Crystal  Space group  Case  Functional  Result
YB3O6 (yttrium metaborate)  Ibam, orthorhombic  -  DFT (r2SCAN)  C55 34.6 GPa
cubic boron monoarsenide  F-43m, cubic  C dopant on an As site next to a Be dopant on a B site (CAs–BeB)  hybrid DFT (HSE06)  (-/0) thermodynamic transition level above the valence band edge 0.13 eV; (-/0) thermodynamic transition level below the conduction band edge 1.70 eV
BaIn9Ir2  P6/mmm, hexagonal  -  DFT (r2SCAN)  magnitude of CQ(Ir) 19.8 MHz; Ir NQR frequency ν_NQR (highest line) 9.89 MHz
GdO2Sc  R-3m, rhombohedral  -  r2SCAN with spin–orbit coupling  magnetocrystalline anisotropy coefficient -1.00 MJ/m³; magnetocrystalline anisotropy energy -0.44 meV per magnetic atom
Au2CaSe4Sn  I222, orthorhombic  197Au Mössbauer resonance  r2SCAN+rVV10  Mössbauer quadrupole splitting of gold -4.69 mm/s; principal component of the electric field gradient at the gold site -44.2 ×10²¹ V/m²; asymmetry parameter of the electric field gradient at Au 0.02
Ir4MnTi3  P4/mmm, tetragonal  193Ir Mössbauer resonance  DFT (r2SCAN)  Mössbauer quadrupole splitting of iridium -1.51 mm/s; principal component of the electric field gradient at the iridium site -8.64 ×10²¹ V/m²; asymmetry parameter of the electric field gradient at Ir 0.94
Ag2CdSe2SnTe2  Fmm2, orthorhombic  -  r2SCAN+rVV10  u_rms(Sn) along a at 298 K 0.128 Å; r.m.s. amplitude of vibration of tin parallel to the b axis at 298 K 0.127 Å; √⟨u_c²⟩ of Sn at 298 K 0.126 Å; u_rms(Te) along a at 298 K 0.196 Å; r.m.s. amplitude of vibration of tellurium parallel to the b axis at 298 K 0.135 Å; √⟨u_c²⟩ of Te at 298 K 0.142 Å
Cl3ORb6  R-3c, rhombohedral  -  r2SCAN+rVV10  atomic volume 35.3 Å3/atom